First-principles data

* 12.5 cat% Al-doped polar orthorhombic HfO<sub>2</sub> (Pca21) with charge-compensating vacancies on 3.12% of the oxygen sites and dopants sequentially filling neighboring cation layers perpendicular to the c axis, Hf<sub>28</sub>Al<sub>4</sub>O<sub>62</sub> periodic cell, no epitaxial constraint, relaxed lattice: LDA ⟨ε^S⟩, static relative permittivity 21.8, clamped static relative permittivity along a (long axis) 18.9, ε<sub>22</sub>^S (static) 23.8, clamped static relative permittivity along the polar axis c 22.6
* m-Hf<sub>0.5</sub>Zr<sub>0.5</sub>O<sub>2</sub> (space group P21/c) with substitutional Al at 12.5% of cation sites and F at 6.25% of anion sites, fully relaxed, single Hf<sub>14</sub>Zr<sub>14</sub>Al<sub>4</sub>O<sub>60</sub>F<sub>4</sub> SQS: r²SCAN+rVV10 ⟨ε^S⟩, static relative permittivity 17.6, smallest principal static relative permittivity, strain-clamped 14.8, intermediate principal low-frequency dielectric constant at constant strain, ionic plus electronic 18.2, largest principal static ε<sub>r</sub> at constant strain 19.9
* polar orthorhombic (Pca21) HfO<sub>2</sub> with In on 6.25% of the cation sites and compensating vacancies on 1.56% of the O sites, (001) thin film under 0% biaxial strain, one quasirandom Hf<sub>30</sub>In<sub>2</sub>O<sub>63</sub> supercell: PBEsol (remark: not checked against measurements) ⟨ε^S⟩, static relative permittivity 22.0, out-of-plane static relative permittivity of the film, strain-clamped 22.6, average high-frequency dielectric constant ε<sub>∞</sub> 5.10, clamped static relative permittivity along a (long axis) 19.5, ε<sub>22</sub>^S (static) 23.8, clamped static relative permittivity along the polar axis c 22.6
* HfO<sub>2</sub>:Y (monoclinic P21/c, 6.25 cat.% Y, compensating V_O at 1.56% of O sites, dopants sequentially filling adjacent cation planes ⊥ polar-phase c axis), Hf<sub>30</sub>Y<sub>2</sub>O<sub>63</sub> periodic cell, no epitaxial constraint, relaxed lattice: PBEsol ⟨ε^S⟩, static relative permittivity 18.0, smallest principal static relative permittivity, strain-clamped 15.1, intermediate principal low-frequency dielectric constant at constant strain, ionic plus electronic 18.4, largest principal static ε<sub>r</sub> at constant strain 20.3
* anatase TiO<sub>2</sub> supercell of 16 formula units with 1 Ti replaced by Al and 1 Li added interstitially, stress-free C2 cell, most stable atomic arrangement found, axes from the ideal anatase lattice (a ≤ b), evaluated for a single domain at 0 K with strain clamped: r²SCAN+rVV10 with PBEsol's Born charges and ε∞ (remark: this method missed its lab check) mean static relative permittivity 45.5, static relative permittivity along the a axis 54.2, static dielectric tensor component ε<sub>bb</sub> 54.2, c-axis static κ 28.1
* Mg-doped monoclinic Hf<sub>0.5</sub>Zr<sub>0.5</sub>O<sub>2</sub> (P21/c) with Mg on 3.12% of cation sites and charge-compensating vacancies on 1.56% of O sites, epitaxially strained to the (001) plane of the polar phase at 0% biaxial strain, in its own lowest-energy orientation, single Zr<sub>16</sub>Hf<sub>15</sub>MgO<sub>63</sub> SQS: LDA (remark: not checked against measurements) ⟨ε^S⟩, static relative permittivity 18.1, zero-frequency out-of-plane permittivity, strain-clamped, with the long axis along the film normal and an in-plane twofold axis 15.2, average high-frequency dielectric constant ε<sub>∞</sub> 5.09, smallest principal static relative permittivity, strain-clamped 14.9, intermediate principal low-frequency dielectric constant at constant strain, ionic plus electronic 19.2, largest principal static ε<sub>r</sub> at constant strain 20.2
* monoclinic (P21/c) ZrO2 with Ga on 12.5% of the cation sites and Ta on 12.5% of the cation sites, stress-free, one quasi-random Zr24Ga4Ta4O64 cell: PBEsol ⟨ε^S⟩, static relative permittivity 21.7, smallest principal static relative permittivity, strain-clamped 18.2, intermediate principal low-frequency dielectric constant at constant strain, ionic plus electronic 22.4, largest principal static ε<sub>r</sub> at constant strain 24.5
* tetragonal (P42/nmc) phase of HfO<sub>2</sub> doped with Cd on 3.12% of cation sites, with 1.56% of the O sites vacant for charge compensation, fully relaxed, single Hf<sub>31</sub>CdO<sub>63</sub> SQS: r²SCAN+rVV10 (remark: this method missed its lab check; the cell is held, and may deform if free; linear only in small fields; functionals disagree widely) ⟨ε^S⟩, static relative permittivity 250.3, smallest principal static relative permittivity, strain-clamped 19.3, intermediate principal low-frequency dielectric constant at constant strain, ionic plus electronic 72.8, largest principal static ε<sub>r</sub> at constant strain 658.9
* tetragonal (P42/nmc) phase of HfO<sub>2</sub> doped with Nd on 12.5% of cation sites, with 3.12% of the O sites vacant for charge compensation, fully relaxed, single Hf<sub>28</sub>Nd<sub>4</sub>O<sub>62</sub> SQS: PBEsol (remark: the same calculation in r2SCAN+rVV10 missed its lab check; the tetragonal cell is distorted, and is tetragonal only on average; the cell is held, and may deform if free; linear only in small fields) ⟨ε^S⟩, static relative permittivity 38.5, smallest principal static relative permittivity, strain-clamped 26.0, intermediate principal low-frequency dielectric constant at constant strain, ionic plus electronic 41.6, largest principal static ε<sub>r</sub> at constant strain 48.0
* 12-formula-unit anatase TiO<sub>2</sub> cell containing 2 Nd_Ti and 1 oxygen vacancy (V_O), stress-free P1 cell, most stable atomic arrangement found, axes from the ideal anatase lattice (a ≤ b), evaluated for a single domain at 0 K with strain clamped: r²SCAN+rVV10 with PBEsol's Born charges and ε∞ (remark: this method missed its lab check; the anatase cell is partly reconstructed) mean static relative permittivity 25.5, static relative permittivity along the a axis 29.8, static dielectric tensor component ε<sub>bb</sub> 25.6, c-axis static κ 21.1
* Ge-alloyed anatase TiO<sub>2</sub> with 1 Ge on the Ti sublattice per 8 formula units, stress-free, space group P-42m, the ideal anatase cell's axes a ≤ b, single domain at 0 K and fixed strain: LDA (remark: the same calculation in r2SCAN+rVV10 missed its lab check) mean static relative permittivity 34.6, static relative permittivity along the a axis 40.0, static dielectric tensor component ε<sub>bb</sub> 40.0, c-axis static κ 23.9
* monoclinic (P21/c) ZrO2 with La on 6.25% of the cation sites and compensating vacancies on 1.56% of the O sites, clamped to the polar phase's (001) plane at -3% biaxial strain, in its own lowest orientation, one quasi-random Zr30La2O63 cell: r2SCAN (remark: not checked against measurements) ⟨ε^S⟩, static relative permittivity 19.8, zero-frequency out-of-plane permittivity, strain-clamped, with the long axis along the film normal and an in-plane twofold axis 17.4, average high-frequency dielectric constant ε<sub>∞</sub> 4.88, smallest principal static relative permittivity, strain-clamped 17.2, intermediate principal low-frequency dielectric constant at constant strain, ionic plus electronic 20.7, largest principal static ε<sub>r</sub> at constant strain 21.6